Calculated properties

Fe9O10 (P-1), transition: Curie by r2SCAN+U fit to orders -> Curie-Weiss temperature from energy mapping -64 K
InV$_2$O$_6$ (P$\bar{1}$, No. 2), transition: Curie by r2SCAN fit to orders -> Curie-Weiss temperature from energy mapping 63 K